First-principles data

## Ba4PdO6 (space group R-3c)
DD-RSH-CAM with spin-orbit coupling results
computed excess of the least direct gap over the band gap by DD-RSH-CAM: 0.01 eV